Simulation summary

- CuBiOTe (No. 129), (001) biaxial strain, ε_∥ = +1%, ε_⊥ = 0: DFT-PBEsol (remark: doubtful) density of states within about 0.2 eV of the Fermi level 0.119 states/eV per atom
- BaVO3 (Pm-3m): DFT-PBEsol volume 12 Å³/atom
- Ba₂PbSnO₆ (barium lead tin oxide) (No. 123): DFT-PBEsol (remark: doubtful) density of states within about 0.2 eV of the Fermi level 0.050 states/eV per atom
- SnCuO₂ (tin copper oxide), 2D sheet, +1.2% in-plane uniaxial strain perpendicular to the shortest lattice vector: revPBE+D3(BJ)+U (remark: doubtful) work function 5.1 eV